First-principles data

TASK on r2SCAN geometries gives rhombohedral InGaZnO₄ (R3m) with Ti substituting for 25% of the Zn (3.1×10²¹ dopants per cm³) (gallium and zinc occupying different crystal layers, neutral dopant superlattice, r2SCAN cell parameters of the undoped host, site symmetry m (C_s), SOC excluded) (remark: not checked against measurements; another form is close in energy, and other methods may prefer it; dopant states pin the Fermi level, so the carrier count is an estimate; the valence band edge is ill-defined) a shift on doping of the fourth-lowest level into which the valence band edge splits (majority spin) of 5.621 eV, a spectral weight of the fourth-lowest level into which the valence band edge splits (majority spin) of 10 %, a shift on doping of the fifth-lowest level into which the valence band edge splits (majority spin) of 5.664 eV and a spectral weight of the fifth-lowest level into which the valence band edge splits (majority spin) of 10 %.